Computed values

We ran r2SCAN on Sc₄Pt₃Sn [#166] and found that its enthalpy of formation is -1.11 eV atom⁻¹.